Relaxed structures from a DFT study of a Ge vacancy near the interface of GeO2 on Ge(001)

They can include metastable forms and reference structures, such as a clean host or a free molecule. Learned potentials proposed many of the starting structures, and made any amorphous part.

A periodic cell (Ge123H6O63, charge -2), relaxed in r2SCAN:
192
Lattice="11.3532 0 0 0 11.3532 0 0.4811 -0.3806 28.5721" pbc="T T T"
O 5.003 4.822 0.126
H 4.356 9.286 0.078
O 5.779 0.573 0.585
O 3.208 2.79 0.829
O 8.563 8.214 0.767
H 11.129 5.403 1.002
Ge 7.21 1.359 1.337
Ge 2.043 7.427 1.328
Ge 9.756 9.447 1.315
Ge 1.981 1.655 1.466
Ge 4.293 4.014 1.546
Ge 3.878 9.167 1.51
Ge 10.185 4.348 1.578
Ge 7.465 7.103 1.691
Ge 0.176 8.355 2.687
Ge 3.056 11.171 2.736
Ge 8.628 11.187 2.656
Ge 0.191 2.731 2.804
Ge 2.912 5.596 2.795
Ge 5.958 2.8 2.882
Ge 5.742 8.35 2.888
Ge 8.751 5.599 3.079
Ge 10.011 1.306 4.133
Ge 4.503 1.255 4.167
Ge 1.522 9.855 4.154
Ge 7.197 9.869 4.175
Ge 1.459 4.242 4.285
Ge 4.397 6.889 4.287
Ge 7.355 4.11 4.407
Ge 10.291 6.966 4.356
Ge 3.005 2.741 5.53
Ge 2.921 8.37 5.61
Ge 8.701 8.436 5.561
Ge 0.097 11.258 5.567
Ge 5.887 -0.075 5.693
Ge 5.844 5.521 5.71
Ge 9.056 2.938 5.848
Ge 11.196 5.247 5.987
Ge 1.5 1.387 6.946
Ge 7.388 1.393 6.967
Ge 1.487 6.883 6.97
Ge 7.348 6.96 7.005
Ge 4.399 9.809 6.971
Ge 10.073 9.842 7.044
Ge 4.401 4.098 7.07
Ge 11.331 2.907 8.284
Ge 8.895 5.42 8.269
Ge 2.96 -0.07 8.382
Ge 5.898 2.706 8.429
Ge 2.968 5.563 8.445
Ge 0.16 8.375 8.416
Ge 5.863 8.391 8.431
Ge 8.671 -0.075 8.464
Ge 4.411 1.311 9.803
Ge 10.153 1.353 9.817
Ge 1.528 4.101 9.819
Ge 7.329 4.213 9.76
Ge 4.439 6.968 9.838
Ge 10.056 6.951 9.811
Ge 1.585 9.825 9.791
Ge 7.253 9.831 9.858
Ge 0.201 -0.124 11.236
Ge 8.699 2.781 11.204
Ge 5.865 5.543 11.247
Ge 11.507 5.571 11.244
Ge 3.022 8.432 11.23
Ge 5.776 -0.118 11.253
Ge 3.012 2.712 11.263
Ge 8.665 8.387 11.271
Ge 7.209 1.391 12.542
Ge 1.593 7.001 12.611
Ge 10.139 9.808 12.647
Ge 1.634 1.245 12.683
Ge 4.432 4.148 12.693
Ge 10.109 4.154 12.697
Ge 7.236 6.964 12.691
Ge 4.387 9.828 12.738
Ge 8.631 -0.038 13.858
Ge 11.574 2.679 14.049
Ge 5.859 2.716 14.116
Ge 2.976 5.598 14.057
Ge 8.685 5.591 14.126
Ge 0.239 8.38 14.102
Ge 5.786 8.362 14.125
Ge 2.997 -0.127 14.253
Ge 10.072 1.24 15.346
Ge 7.325 9.854 15.287
Ge 1.633 4.111 15.462
Ge 7.272 4.157 15.543
Ge 10.183 6.953 15.533
Ge 4.529 1.26 15.626
Ge 4.278 7.01 15.599
Ge 1.564 9.762 15.712
Ge 9.175 8.933 16.55
Ge 10.894 10.758 16.705
Ge 8.966 2.879 16.766
Ge 3.342 3.032 16.893
Ge 11.362 5.258 16.864
Ge 5.648 5.446 16.859
Ge 6.04 11.124 16.875
O 10.124 4.078 17.334
Ge 2.957 8.381 17.271
O 4.497 4.248 17.521
H 6.921 0.608 17.8
H 0.606 5.643 18.2
O 6.403 6.414 18.165
O 8.418 8.812 18.172
O 10.808 0.148 18.34
O 8.488 2.144 18.323
O 2.535 2.455 18.373
Ge 4.718 9.707 18.358
O 2.126 7.429 18.611
O 3.97 11.064 19.233
O 10.699 7.489 19.353
O 6.748 3.881 19.545
O 5.528 8.735 19.625
Ge 6.372 7.207 19.724
Ge 9.21 8.387 19.664
O 1.117 9.742 19.701
Ge 8.261 3.006 19.812
Ge 0.98 8.002 19.814
Ge 11.076 10.787 19.899
Ge 2.619 2.939 20.044
O 9.632 4.011 20.189
O 3.852 4.147 20.297
O 7.972 7.447 20.443
O 1.13 3.739 20.451
O 9.718 9.84 20.514
Ge 5.518 4.395 20.701
Ge 3.986 0.206 20.892
O 5.646 6.123 20.913
O 11.488 0.733 20.955
O 2.873 1.536 21.052
O 8.055 1.899 21.15
O 5.612 0.694 21.315
Ge 10.972 3.89 21.301
O 1.266 7.595 21.492
O 3.526 10.204 21.88
Ge 6.585 1.904 22.104
O 10.918 5.428 22.077
O 5.898 3.519 22.171
Ge 11.245 1.093 22.648
O 10.7 2.747 22.585
O 5.716 8.4 22.59
Ge 0.452 6.725 22.791
O 10.061 -0.005 23.25
Ge 4.443 9.483 23.175
O 3.393 2.85 23.602
O 10.472 7.553 23.619
O 1.305 0.972 23.67
O 6.989 1.52 23.739
O 7.734 6.421 23.717
Ge 6.145 7.175 23.8
O 1.741 6.233 23.871
H 3.92 3.55 24.007
O 4.702 6.138 23.97
O 3.246 8.614 24.102
O 5.042 10.825 24.123
Ge 2.104 2.226 24.599
Ge 9.268 6.725 24.626
Ge 3.209 6.926 24.564
O 7.94 10.35 24.608
Ge 6.575 0.091 24.652
Ge 9.54 -0.29 24.905
O 0.973 3.516 24.893
O 10.07 5.242 25.101
O 6.06 8.235 25.201
O 10.5 9.767 25.54
H 9.514 0.959 25.761
O 2.829 1.508 26.013
Ge 11.245 4.299 26.009
O 8.762 7.634 26.044
O 6.432 0.668 26.293
O 3.115 6.684 26.287
O 1.699 10.211 26.452
Ge 7.118 8.004 26.568
O 10.373 3.008 26.814
O 0.506 7.717 26.844
Ge 11.547 9.43 26.879
Ge 2.671 0.148 27.091
O 0.89 5.1 27.205
O 6.414 6.594 27.298
O 4.215 10.739 27.414
Ge 1.766 6.627 27.453
O 6.949 9.468 27.505
Ge 5.949 10.932 27.569
O 8.123 4.35 27.668
Ge 9.356 3.224 28.256
O 10.82 9.881 28.401
O 1.804 0.648 28.514
O 8.582 1.65 28.517
Ge 6.955 5.399 28.483

A periodic cell (Ge123H6O63, charge -1, net moment 1 μB), relaxed in r2SCAN:
192
Lattice="11.3532 0 0 0 11.3532 0 0.4811 -0.3806 28.5721" pbc="T T T"
H 4.329 9.259 0.061
O 4.967 4.867 0.183
O 5.784 0.564 0.587
O 8.569 8.205 0.792
O 3.209 2.785 0.864
H 11.131 5.398 1.014
Ge 7.214 1.349 1.327
Ge 2.026 7.402 1.326
Ge 9.764 9.427 1.35
Ge 1.972 1.647 1.469
Ge 3.862 9.142 1.496
Ge 4.281 4.014 1.584
Ge 10.177 4.341 1.569
Ge 7.466 7.09 1.699
Ge 0.179 8.315 2.725
Ge 3.047 11.152 2.722
Ge 8.625 11.186 2.665
Ge 0.169 2.725 2.81
Ge 2.878 5.591 2.832
Ge 5.971 2.788 2.887
Ge 5.734 8.339 2.878
Ge 8.749 5.575 3.087
Ge 4.498 1.246 4.145
Ge 10.012 1.295 4.149
Ge 1.52 9.844 4.152
Ge 7.186 9.862 4.16
Ge 1.432 4.206 4.317
Ge 4.393 6.883 4.285
Ge 7.354 4.101 4.423
Ge 10.257 6.937 4.393
Ge 3.022 2.726 5.528
Ge 2.936 8.379 5.602
Ge 8.687 8.453 5.562
Ge 0.104 11.242 5.566
Ge 5.836 5.522 5.706
Ge 5.869 11.262 5.676
Ge 9.011 2.884 5.88
Ge 11.236 5.284 6.075
Ge 1.55 1.339 6.922
Ge 7.352 1.361 6.968
Ge 1.524 6.919 6.997
Ge 7.302 7.008 6.982
Ge 4.399 9.809 6.973
Ge 10.075 9.842 7.043
Ge 4.403 4.1 7.067
Ge 11.436 2.857 8.246
Ge 8.854 5.523 8.229
Ge 2.981 -0.076 8.389
Ge 5.895 2.707 8.424
Ge 0.174 8.4 8.423
Ge 5.856 8.411 8.437
Ge 8.67 -0.079 8.458
Ge 2.994 5.576 8.451
Ge 7.351 4.212 9.725
Ge 4.418 1.315 9.807
Ge 10.151 1.371 9.784
Ge 1.547 4.122 9.811
Ge 4.453 6.981 9.845
Ge 10.076 6.97 9.803
Ge 1.599 9.839 9.799
Ge 7.256 9.838 9.862
Ge 0.209 -0.099 11.221
Ge 8.716 2.798 11.189
Ge 5.892 5.553 11.23
Ge 11.509 5.573 11.237
Ge 3.03 8.44 11.237
Ge 5.784 -0.11 11.258
Ge 3.018 2.719 11.258
Ge 8.671 8.394 11.267
Ge 7.222 1.404 12.53
Ge 1.6 7.006 12.605
Ge 10.148 9.823 12.633
Ge 1.639 1.258 12.681
Ge 4.448 4.157 12.678
Ge 10.117 4.162 12.696
Ge 7.249 6.97 12.689
Ge 4.395 9.836 12.739
Ge 8.64 -0.028 13.852
Ge 11.58 2.688 14.049
Ge 2.988 5.603 14.047
Ge 5.867 2.724 14.107
Ge 8.693 5.598 14.126
Ge 0.245 8.392 14.091
Ge 5.795 8.367 14.122
Ge 3.003 -0.118 14.25
Ge 10.08 1.247 15.344
Ge 7.332 9.863 15.279
Ge 1.643 4.117 15.455
Ge 7.275 4.165 15.537
Ge 10.191 6.965 15.527
Ge 4.536 1.269 15.621
Ge 4.284 7.016 15.594
Ge 1.568 9.77 15.706
Ge 9.18 8.943 16.547
Ge 10.901 10.766 16.705
Ge 8.966 2.883 16.762
Ge 3.345 3.037 16.895
Ge 11.37 5.267 16.857
Ge 5.652 5.452 16.857
Ge 6.041 11.126 16.869
O 10.125 4.09 17.307
Ge 2.961 8.388 17.267
O 4.5 4.254 17.514
H 6.925 0.613 17.789
H 0.611 5.641 18.196
O 6.404 6.423 18.156
O 8.42 8.815 18.162
O 10.82 0.152 18.338
O 8.488 2.151 18.316
O 2.535 2.461 18.368
Ge 4.723 9.711 18.361
O 2.122 7.428 18.59
O 3.976 11.068 19.23
O 10.7 7.487 19.332
O 6.752 3.886 19.54
O 5.531 8.735 19.62
Ge 6.374 7.206 19.723
Ge 9.212 8.386 19.654
O 1.123 9.735 19.688
Ge 8.262 3.007 19.811
Ge 0.979 7.995 19.803
Ge 11.084 10.783 19.896
Ge 2.619 2.94 20.044
O 9.64 4.002 20.181
O 3.856 4.145 20.288
O 7.976 7.446 20.433
O 1.13 3.737 20.453
O 9.723 9.837 20.503
Ge 5.52 4.394 20.698
Ge 3.986 0.206 20.892
O 5.646 6.123 20.908
O 11.496 0.722 20.958
O 2.872 1.535 21.048
O 8.052 1.895 21.143
O 5.611 0.69 21.319
Ge 10.972 3.879 21.305
O 1.258 7.582 21.481
O 3.522 10.201 21.876
Ge 6.585 1.903 22.101
O 10.912 5.415 22.089
O 5.9 3.518 22.168
O 10.695 2.731 22.585
O 5.707 8.398 22.59
Ge 11.248 1.078 22.651
Ge 0.442 6.721 22.787
Ge 4.436 9.483 23.174
O 10.082 -0.038 23.257
O 3.388 2.858 23.594
O 10.463 7.553 23.618
O 1.31 0.968 23.674
O 6.99 1.516 23.736
O 7.725 6.419 23.713
Ge 6.134 7.17 23.795
O 1.726 6.24 23.878
H 3.912 3.56 23.997
O 4.689 6.135 23.968
O 3.239 8.616 24.106
O 5.037 10.821 24.128
Ge 6.57 0.09 24.648
Ge 2.105 2.228 24.593
Ge 9.257 6.723 24.621
Ge 3.2 6.927 24.561
O 7.936 10.35 24.616
Ge 9.534 -0.287 24.909
O 0.97 3.515 24.893
O 10.058 5.241 25.104
O 6.046 8.224 25.203
O 10.462 9.774 25.603
H 9.508 0.98 25.737
O 2.832 1.512 26.009
Ge 11.237 4.3 26.001
O 8.748 7.618 26.049
O 6.419 0.665 26.292
O 3.107 6.684 26.289
O 1.694 10.214 26.466
Ge 7.106 7.998 26.565
O 10.361 3.012 26.811
O 0.498 7.717 26.854
Ge 11.547 9.43 26.904
Ge 2.664 0.159 27.09
O 0.875 5.094 27.211
O 6.403 6.597 27.319
Ge 1.755 6.617 27.444
O 6.929 9.458 27.512
O 4.201 10.753 27.452
Ge 5.94 10.93 27.566
O 8.076 4.313 27.683
Ge 9.344 3.216 28.247
O 1.791 0.681 28.509
O 8.602 1.63 28.518
Ge 6.942 5.398 28.492
O 10.877 9.857 28.463

A periodic cell (Ge123H6O63), relaxed in r2SCAN:
192
Lattice="11.3532 0 0 0 11.3532 0 0.4811 -0.3806 28.5721" pbc="T T T"
H 4.309 9.24 0.048
O 4.942 4.907 0.239
O 5.787 0.555 0.586
O 8.58 8.199 0.817
O 3.219 2.778 0.899
H 11.132 5.394 1.024
Ge 7.216 1.336 1.317
Ge 2.014 7.38 1.321
Ge 9.778 9.409 1.386
Ge 1.969 1.64 1.471
Ge 3.85 9.119 1.485
Ge 4.278 4.012 1.621
Ge 10.172 4.333 1.56
Ge 7.471 7.078 1.703
Ge 3.041 11.133 2.711
Ge 8.621 11.183 2.676
Ge 0.155 2.722 2.815
Ge 0.186 8.278 2.763
Ge 5.985 2.772 2.895
Ge 2.855 5.588 2.862
Ge 5.729 8.326 2.868
Ge 8.751 5.551 3.093
Ge 4.494 1.234 4.128
Ge 10.018 1.284 4.161
Ge 1.521 9.832 4.154
Ge 7.179 9.85 4.15
Ge 1.412 4.18 4.343
Ge 4.393 6.875 4.286
Ge 7.36 4.092 4.438
Ge 10.232 6.906 4.426
Ge 3.036 2.716 5.526
Ge 2.95 8.384 5.597
Ge 8.68 8.46 5.567
Ge 0.11 11.228 5.567
Ge 5.833 5.518 5.707
Ge 5.849 11.24 5.663
Ge 8.956 2.81 5.907
Ge 11.293 5.326 6.155
Ge 1.577 1.314 6.902
Ge 7.313 1.32 6.981
Ge 1.563 6.956 7.037
Ge 7.278 7.031 6.967
Ge 4.396 9.805 6.976
Ge 10.076 9.842 7.045
Ge 4.404 4.098 7.067
Ge 11.471 2.858 8.176
Ge 8.851 5.576 8.19
Ge 2.991 -0.075 8.394
Ge 5.891 2.707 8.426
Ge 0.184 8.423 8.438
Ge 5.855 8.42 8.442
Ge 8.668 -0.086 8.46
Ge 3.018 5.584 8.463
Ge 10.146 1.4 9.747
Ge 7.376 4.212 9.694
Ge 4.42 1.318 9.811
Ge 1.541 4.139 9.789
Ge 10.091 6.979 9.796
Ge 1.61 9.854 9.809
Ge 4.465 6.992 9.855
Ge 7.255 9.839 9.867
Ge 0.212 -0.069 11.203
Ge 3.008 2.724 11.245
Ge 8.726 2.81 11.179
Ge 5.916 5.56 11.216
Ge 11.51 5.576 11.233
Ge 3.036 8.447 11.244
Ge 5.787 -0.104 11.262
Ge 8.671 8.396 11.263
Ge 7.228 1.412 12.523
Ge 1.603 7.011 12.601
Ge 10.151 9.838 12.614
Ge 1.638 1.271 12.678
Ge 4.452 4.164 12.656
Ge 10.12 4.169 12.694
Ge 7.259 6.973 12.69
Ge 4.4 9.843 12.743
Ge 8.643 -0.022 13.845
Ge 2.997 5.608 14.038
Ge 5.863 2.73 14.097
Ge 11.581 2.696 14.051
Ge 8.699 5.603 14.128
Ge 0.245 8.406 14.079
Ge 5.8 8.371 14.121
Ge 3.002 -0.108 14.248
Ge 10.082 1.252 15.341
Ge 7.335 9.872 15.274
Ge 1.649 4.125 15.45
Ge 7.27 4.173 15.528
Ge 10.194 6.979 15.522
Ge 4.534 1.277 15.618
Ge 4.286 7.022 15.589
Ge 1.567 9.779 15.699
Ge 9.182 8.954 16.546
Ge 10.903 10.776 16.708
Ge 8.957 2.886 16.754
Ge 6.036 -0.225 16.864
Ge 3.343 3.043 16.898
Ge 11.372 5.276 16.852
Ge 5.652 5.459 16.856
O 10.113 4.105 17.271
Ge 2.959 8.395 17.263
O 4.504 4.257 17.504
H 6.921 0.62 17.779
O 6.399 6.435 18.148
H 0.605 5.63 18.199
O 8.416 8.821 18.154
O 10.833 0.158 18.338
O 8.486 2.154 18.305
O 2.525 2.474 18.367
Ge 4.721 9.716 18.364
O 2.113 7.423 18.566
O 3.977 11.074 19.229
O 10.694 7.487 19.309
O 6.768 3.901 19.538
Ge 9.211 8.389 19.647
O 5.527 8.737 19.617
Ge 6.373 7.208 19.722
O 1.127 9.723 19.671
Ge 8.269 3.007 19.807
Ge 0.973 7.985 19.79
Ge 11.097 10.779 19.895
Ge 2.626 2.947 20.048
O 9.665 3.981 20.165
O 3.87 4.148 20.265
O 7.976 7.451 20.426
O 1.146 3.749 20.479
O 9.729 9.838 20.494
Ge 5.528 4.396 20.695
Ge 3.989 0.207 20.895
O 5.65 6.126 20.908
O 11.52 0.708 20.962
O 2.885 1.542 21.048
O 8.053 1.892 21.135
O 5.617 0.678 21.324
Ge 10.975 3.867 21.315
O 1.245 7.561 21.465
O 3.516 10.203 21.876
Ge 6.587 1.9 22.097
O 10.893 5.397 22.108
O 5.901 3.514 22.161
O 10.69 2.708 22.584
O 5.699 8.4 22.588
Ge 11.268 1.063 22.655
Ge 0.431 6.713 22.782
Ge 4.428 9.484 23.176
O 10.129 -0.08 23.27
O 3.396 2.884 23.594
O 10.46 7.552 23.621
O 1.335 0.975 23.67
O 6.991 1.516 23.734
O 7.717 6.418 23.702
Ge 6.126 7.167 23.786
O 1.717 6.239 23.874
H 3.924 3.582 24
O 4.681 6.13 23.961
O 3.233 8.614 24.109
O 5.031 10.817 24.137
Ge 6.567 0.09 24.643
Ge 2.117 2.243 24.589
Ge 9.246 6.719 24.613
Ge 3.193 6.923 24.553
O 7.935 10.353 24.612
Ge 9.532 -0.281 24.911
O 0.965 3.515 24.893
O 10.039 5.235 25.105
O 6.034 8.212 25.201
H 9.501 1.009 25.703
O 10.406 9.786 25.686
O 2.847 1.531 26.01
Ge 11.227 4.298 25.991
O 8.734 7.597 26.052
O 6.414 0.661 26.291
O 3.1 6.667 26.283
O 1.676 10.247 26.462
Ge 7.095 7.991 26.559
O 10.351 3.011 26.807
O 0.504 7.727 26.851
Ge 11.551 9.44 26.928
Ge 2.661 0.18 27.087
O 0.85 5.095 27.215
O 6.394 6.597 27.336
Ge 1.745 6.609 27.428
O 6.908 9.445 27.516
O 4.187 10.766 27.481
Ge 5.932 10.925 27.561
O 8.035 4.273 27.699
Ge 9.336 3.204 28.238
O 1.784 0.713 28.504
O 8.625 1.606 28.523
Ge 6.935 5.396 28.499
O 10.952 9.829 28.53

A periodic cell (Ge123H6O63), relaxed in r2SCAN:
192
Lattice="11.3532 0 0 0 11.3532 0 0.4811 -0.3806 28.5721" pbc="T T T"
O 4.987 4.832 0.117
H 4.353 9.286 0.072
O 5.782 0.563 0.577
O 3.16 2.811 0.824
O 8.554 8.218 0.796
H 11.159 5.394 1.028
Ge 7.204 1.355 1.312
Ge 2.025 7.424 1.286
Ge 9.747 9.459 1.307
Ge 1.97 1.637 1.448
Ge 4.27 4.018 1.519
Ge 3.858 9.164 1.495
Ge 10.181 4.343 1.55
Ge 7.441 7.103 1.683
Ge 0.19 8.388 2.654
Ge 3.053 11.168 2.731
Ge 8.595 11.171 2.664
Ge 0.18 2.725 2.776
Ge 5.915 2.781 2.834
Ge 2.927 5.626 2.763
Ge 5.718 8.36 2.885
Ge 8.742 5.586 3.048
Ge 10.077 1.229 4.096
Ge 4.498 1.252 4.166
Ge 1.546 4.175 4.213
Ge 1.512 9.866 4.157
Ge 7.172 9.861 4.195
Ge 7.253 4.151 4.326
Ge 4.381 6.908 4.296
Ge 10.223 7.048 4.275
Ge 3.043 2.727 5.571
Ge 8.745 2.701 5.612
Ge 2.935 8.407 5.62
Ge 8.649 8.413 5.603
Ge 0.103 11.223 5.625
Ge 0.16 5.547 5.718
Ge 5.844 5.57 5.73
Ge 5.86 11.271 5.705
Ge 1.559 1.334 6.962
Ge 4.412 9.805 7.017
Ge 7.317 1.347 7.078
Ge 4.444 4.119 7.087
Ge 9.944 4.253 7.096
Ge 7.419 6.859 7.094
Ge 1.562 6.973 7.103
Ge 10.046 9.796 7.07
Ge 2.981 -0.091 8.439
Ge 11.481 2.787 8.429
Ge 5.912 8.351 8.436
Ge 8.682 -0.105 8.506
Ge 6.028 2.884 8.508
Ge 3.017 5.56 8.494
Ge 11.335 8.242 8.501
Ge 4.468 1.377 9.826
Ge 7.632 4.533 9.813
Ge 1.525 9.764 9.817
Ge 10.142 1.325 9.88
Ge 1.566 4.141 9.893
Ge 9.731 6.658 9.854
Ge 4.465 6.993 9.882
Ge 7.24 9.819 9.9
Ge 8.759 2.839 11.242
Ge 0.204 -0.136 11.272
Ge 5.781 -0.095 11.275
Ge 3.034 2.729 11.295
Ge 5.916 5.592 11.287
Ge 11.452 5.551 11.276
Ge 3.012 8.437 11.255
Ge 8.643 8.362 11.31
Ge 7.21 1.438 12.538
Ge 1.566 7.01 12.61
Ge 1.646 1.251 12.702
Ge 4.463 4.164 12.701
Ge 10.134 9.792 12.663
Ge 10.145 4.143 12.786
Ge 7.214 7.011 12.776
Ge 4.38 9.851 12.757
Ge 8.637 -0.017 13.851
Ge 0.252 2.668 14.104
Ge 5.863 2.735 14.139
Ge 2.978 5.611 14.051
Ge 11.588 8.386 14.124
Ge 8.688 5.61 14.158
Ge 5.765 8.401 14.181
Ge 2.998 -0.11 14.277
Ge 7.317 9.901 15.305
Ge 10.073 1.241 15.357
Ge 1.658 4.128 15.477
Ge 4.53 1.277 15.649
Ge 7.271 4.181 15.561
Ge 4.257 7.026 15.616
Ge 10.18 6.969 15.561
Ge 1.56 9.778 15.724
Ge 9.167 8.957 16.562
Ge 10.89 10.768 16.721
Ge 8.958 2.886 16.769
Ge 6.036 -0.203 16.909
Ge 3.348 3.052 16.919
Ge 11.37 5.271 16.878
Ge 5.644 5.469 16.877
O 10.14 4.073 17.301
Ge 2.949 8.398 17.283
O 4.509 4.26 17.535
H 6.901 0.647 17.835
H 0.619 5.62 18.219
O 6.387 6.455 18.163
O 8.401 8.838 18.172
O 10.808 0.165 18.343
O 8.478 2.156 18.318
O 2.526 2.479 18.383
Ge 4.709 9.726 18.378
O 2.102 7.434 18.588
O 3.956 11.086 19.234
O 10.683 7.504 19.322
O 6.756 3.909 19.546
O 5.512 8.751 19.637
Ge 6.361 7.225 19.739
Ge 9.199 8.403 19.663
O 1.112 9.746 19.679
Ge 8.259 3.018 19.814
Ge 0.961 8.008 19.802
Ge 11.079 10.797 19.903
Ge 2.616 2.961 20.059
O 9.649 4.004 20.164
O 3.859 4.16 20.291
O 7.965 7.465 20.443
O 1.137 3.773 20.471
O 9.719 9.851 20.511
Ge 5.521 4.406 20.707
Ge 3.976 0.225 20.897
O 5.644 6.135 20.922
O 11.496 0.739 20.957
O 2.864 1.554 21.06
O 8.051 1.906 21.143
O 5.606 0.7 21.315
Ge 10.966 3.896 21.304
O 1.244 7.593 21.477
O 3.509 10.218 21.874
Ge 6.583 1.91 22.101
O 10.885 5.432 22.085
O 5.898 3.525 22.173
Ge 11.231 1.094 22.647
O 10.694 2.751 22.587
O 5.696 8.409 22.581
Ge 0.426 6.733 22.779
O 10.042 -0.008 23.235
Ge 4.425 9.495 23.167
O 3.401 2.82 23.612
O 10.451 7.564 23.615
O 1.279 0.966 23.687
O 6.993 1.517 23.733
O 7.71 6.424 23.711
Ge 6.121 7.179 23.783
O 1.708 6.25 23.873
H 3.914 3.536 24.007
O 4.676 6.144 23.963
O 3.226 8.628 24.095
O 5.025 10.829 24.128
Ge 3.186 6.94 24.544
Ge 6.562 0.093 24.64
Ge 2.094 2.22 24.596
Ge 9.246 6.729 24.61
O 7.924 10.345 24.62
Ge 9.523 -0.284 24.89
O 0.985 3.534 24.884
O 10.048 5.249 25.103
O 6.032 8.236 25.191
O 10.491 9.781 25.539
H 9.5 0.966 25.744
O 2.788 1.501 26.029
Ge 11.236 4.306 25.982
O 8.746 7.635 26.038
O 6.416 0.67 26.286
O 3.081 6.712 26.276
Ge 7.101 8.01 26.542
O 1.705 10.157 26.491
O 10.372 3.007 26.795
O 11.79 7.713 26.904
Ge 11.516 9.433 26.883
Ge 2.653 0.13 27.085
O 0.863 5.096 27.209
O 6.4 6.601 27.291
Ge 1.732 6.626 27.422
O 6.92 9.455 27.513
O 4.199 10.752 27.457
Ge 5.938 10.929 27.551
O 8.113 4.345 27.682
Ge 9.357 3.216 28.225
O 10.781 9.905 28.405
O 1.781 0.622 28.52
O 8.604 1.638 28.517
Ge 6.939 5.408 28.46
